First-principles data

MgHg4Se2Te3 [R3m] was studied in MACE-MPA-0 (machine-learned potential), where its average volume per atom equals 34 Å^3/atom.

Sn3PtS7Te [R3m, rhombohedral] was studied in DFT-HSE06, where its average volume per atom equals 24 Å^3/atom.

Within r2SCAN0+SOC, InGaAl4N3P3 [Cm, monoclinic] (+3% uniaxial strain parallel to [100]) is found to have an average volume per atom of 16 Å^3/atom.

Cd4Zn2SeS3Te2 [C2, monoclinic] (-1.5% biaxial strain parallel to (001)) was studied in DFT-r2SCAN, where its average volume per atom equals 26 Å^3/atom.